Simulation summary

Task: estimate the WC result for Os2Co3Ge in P-3m1 (on the lattice of Fe2Co3Ge).
Answer: net spin moment 0.05 μB per atom

Q: What does PBEsol+SOC give for Al3Co3Ni2Ti2 in P4mm, tetragonal?
A: The net spin moment is 0.00 μB per atom.

Task: estimate the DFT-HSE06 result for GaMg2NiO6 in R3, rhombohedral.
Answer: net spin moment 0.10 μB per atom

Task: estimate the SCAN result for CoGeIrSc in F-43m, cubic.
Answer: net spin moment 0.26 μB per atom

In the lab, LaFeO3 (orthorhombic perovskite, Pnma) shows a saturation moment per atom of 0.0088 μB (single crystal, in a saturating field, weak ferromagnetic moment of canted antiferromagnet).
Task: estimate the HISS result for cubic LaFeO3 in Pm-3m.
Answer: net spin moment 1.00 μB per atom

Q: What does DFT-PBEsol give for CoN2V3 in P63/mmc, hexagonal (in the V3ZnN2 lattice)?
A: The net spin moment is 0.19 μB per atom.

Q: What does DFT-r2SCAN give for CoNaP2V in I-4m2, tetragonal?
A: The net spin moment is 0.38 μB per atom.

Task: estimate the DFT-PBEsol result for Au3Co2Fe2Pd5 in Cm, monoclinic.
Answer: net spin moment 0.95 μB per atom